Calculations on one impact of a neutral 25 eV Ar atom on clean Ru(0001) surface (normal incidence, impact parameters 0.77 Å to top-layer Ru and 1.30 Å to Ru at depth 2.0 Å, slab at 0 K, depth measured from the topmost host atom, positive inward) with r2SCAN molecular dynamics (remark: one trajectory, not a mean) yield a slab KE at t = 147.8 fs of 4.52 eV and a slab KE at t = 273.8 fs of 5.00 eV.
With r2SCAN molecular dynamics, we obtain for one impact of a neutral 25 eV Ar atom on H-terminated Si(111) with 5.2 H per nm² replaced by F (normal incidence, aim point 0.1 Å from the highest-lying Si, line–atom distances 0.10 Å (H, 1.5 Å above top) and 0.10 Å (Si, at top), 0 K slab, depth = distance below the highest host atom, negative when above) (remark: one trajectory, not a mean) a slab KE at t = 1.2 fs of 0.00 eV, a slab KE at t = 7.1 fs of 0.00 eV, a slab KE at t = 13 fs of 0.04 eV, a slab KE at t = 19 fs of 0.49 eV, a slab KE at t = 22.2 fs of 2.46 eV and a slab KE at t = 26.6 fs of 9.54 eV.
Calculations on one impact of a neutral 25 eV Ar atom on initially bare TiN(100), after adding 8.4 Cl per nm² (0° incidence, targeted 0.1 Å from the highest atom, which is Cl, passing 0.10 Å from Cl 2.2 Å over the top and 0.10 Å from Ti level with the top, 0 K slab, z positive into the surface from the host's highest atom) with r2SCAN molecular dynamics (remark: one trajectory, not a mean) yield a slab KE at t = 62.6 fs of 9.03 eV, a slab KE at t = 85.7 fs of 7.61 eV, a slab KE at t = 108.1 fs of 11.27 eV, a slab KE at t = 129.8 fs of 10.93 eV, a slab KE at t = 170.4 fs of 8.99 eV and a slab KE at t = 294.2 fs of 7.09 eV.
Calculations on one impact of a neutral 50 eV Ar atom on monolayer WSe2 (normally incident on a substrate at 0 K, aimed 0.1 Å off the center of the widest hollow among the outermost atoms, along a line 1.81 and 1.94 Å from two top-layer selenium atoms, depths from the outermost substrate atom, negative on the vacuum side) with r2SCAN molecular dynamics (remark: one trajectory, not a mean) yield a slab KE at t = 23 fs of 1.75 eV, a slab KE at t = 28.7 fs of 4.54 eV, a slab KE at t = 40.7 fs of 6.49 eV, a slab KE at t = 61.7 fs of 12.24 eV, a slab KE at t = 80.5 fs of 9.88 eV and a slab KE at t = 92.2 fs of 7.33 eV.